First-principles data

r²SCAN run on tetragonal copper dialuminide in I4/mcm, Ru_Cu + C_i defect complex, θ-type cell of 96 sites, r = 2.39 Å, 2 common host neighbours, 4 Al around C finished: closest C-Al contact = 1.95 angstrom